DFT results

[PBEsol] B1 lead monotelluride, +2.25% [110] uniaxial strain, lateral dimensions fixed: strain energy Es = 4.032 meV atom⁻¹, uniaxial tensile stress (negative in compression) = 1.679 GPa
[MACE-MPA-0+D3(BJ) (machine-learned potential)] AgSr2LiO4 (P4/mmm, #123), +1.5% [001] uniaxial strain: strain energy Es = 1.509 meV atom⁻¹, uniaxial tensile stress (negative in compression) = 2.285 GPa
[Stillinger-Weber (force field)] HgZnTe2 (P3m1, #156), +3% biaxial strain in (11-20), no Poisson relaxation: strain energy Es = 17.90 meV atom⁻¹, mean in-plane normal stress in the tension-positive convention = 2.981 GPa
[r2SCAN+D3(BJ)] ZrTe2S6 (C2/m, #12), ε_biax = -1% in the (001) plane: strain energy Es = 1.150 meV atom⁻¹, mean in-plane normal stress in the tension-positive convention = -0.763 GPa
[PBEsol] delafossite silver indium oxide (R-3m, #166), ε_biax = -0.8% in the (11-20) plane: strain energy Es = 1.672 meV atom⁻¹, mean in-plane normal stress in the tension-positive convention = -2.087 GPa
[rVV10] InGa3Te3S (P3m1), +2% biaxial strain in the (0001) plane: strain energy Es = 5.497 meV atom⁻¹, mean in-plane normal stress in the tension-positive convention = 1.398 GPa
[r2SCAN] Cs4Cu4Te3Se (Cm), -1.5% uniaxial strain along [100]: strain energy Es = 0.488 meV atom⁻¹, uniaxial tensile stress (negative in compression) = -0.251 GPa
[PET-MAD-S 1.6 (machine-learned potential)] PbLi2GeS3Se (Cm, #8), ε_biax = +1% in the (010) plane: strain energy Es = 0.835 meV atom⁻¹, mean in-plane normal stress in the tension-positive convention = 0.619 GPa
[HSE06] SnZnCo2 (Fm-3m, #225), +2.4% biaxial strain in (110), no Poisson relaxation (remark: doubtful): strain energy Es = 8.267 meV atom⁻¹, mean in-plane normal stress in the tension-positive convention = 3.026 GPa
[r2SCAN] zincblende beryllium monosulfide (F-43m, #216), ε_biax = -1.5% in the (110) plane: strain energy Es = 4.782 meV atom⁻¹, mean in-plane normal stress in the tension-positive convention = -3.497 GPa
[PET-OMat-S (machine-learned potential)] linzhiite (iron disilicide), ε_biax = -2.4% in the (001) plane: strain energy Es = 18.01 meV atom⁻¹, mean in-plane normal stress in the tension-positive convention = -10.11 GPa
[PBEsol] B3PAsSb (P3m1, #156), ε_biax = -2.25% in the (0001) plane: strain energy Es = 16.25 meV atom⁻¹, mean in-plane normal stress in the tension-positive convention = -8.393 GPa